Simulation summary

DFT (LDA) predicts that Cl replacing O (Cl_O) (2-fold site) in Li2Si2O5 in Ccc2 (substitution level 1/20) has a net spin magnetization integrated over the cell of 1 μ_B and a highest spin magnetic moment among all atomic sites of 0.157 μ_B.